optB88-vdW//rev-vdW-DF2 gives HCOOH on Ru(0001) at an initial Cp coverage of 1.3 nm⁻² (1.59 nm² cell) (remark: the same calculation in rev-vdW-DF2 missed its lab check on clean surfaces) an E$_{ad}$ (negative = bound) of -0.87 eV.